DFT results

Formula; Theory; Remark; Dissociation energy at 0 K [eV]
CO elimination from gaseous Co(CO)3⁺ yielding Co(CO)2⁺; ωB97M-V//ωB97X-D3(BJ); "not checked against measurements; unsure, as CCSD(T) disagrees"; 0.93
dissociation of gas-phase GaBrI⁺ into GaBr⁺ and I; ωB97M-V//ωB97X-D3(BJ); not checked against measurements; 2.80